With r2SCAN with independent particles and r2SCAN's gap, we obtain for CaNb2WSe6 (P-62m) (gap: own, wavelength: 589, thickness: 500) an independent-particle electronic dielectric constant of 11.46.

Calculations on NbSe2I2 (C2/m) with HSE06 with spin-orbit coupling yield a computed energy band gap of 1.65 eV.

Calculations on MgCu2Sn (Fm-3m) with GGA-PBE yield a volumetric mass density of 6.78 g/cm3, an energy above the convex hull of competing phases of 121 meV per atom, a cohesive energy of 2.96 eV/atom and a total DOS at the Fermi energy of 0.30 per eV per atom.

With r2SCAN+rVV10, we obtain for Ba2CdTe3 (Pnma) a computed energy band gap of 1.79 eV.

With r²SCAN, we obtain for BeRh2SiO6 (P-6m2) an atomic volume of 9.4 Å³ per atom.

With r²SCAN, we obtain for Tc3B4C (P6_3/mmc) a volumetric mass density of 7.92 g/cm3, an energy above the convex hull of competing phases of 78 meV per atom, a cohesive energy of 6.70 eV/atom and a total DOS at the Fermi energy of 0.29 per eV per atom.

With r²SCAN, we obtain for Ag6CdSb (Pmm2) a formation energy from the elements of 0.01 eV/atom.

Calculations on TaNb (Cmme) with isotropic Eliashberg theory in PBEsol yield an isotropic Eliashberg Tc of 11.1 K.

With phonons alone in r2SCAN, at 300 K, we obtain for SrCo2Al9 (P6/mmm) a 300 K mean free path of conduction electrons of 28.3 nm.

With r²SCAN, we obtain for Pt2Cu7Al7 (C2/m) an atomic volume of 14.1 Å³ per atom.

Calculations on CsAuBrCl2 (I4/mcm) with r2SCAN+rVV10 yield a formation energy from the elements of -1.23 eV/atom.

Calculations on Nb2Sb2S4F (R-3m) with vdW-DF-cx yield an atomic volume of 19.7 Å³ per atom.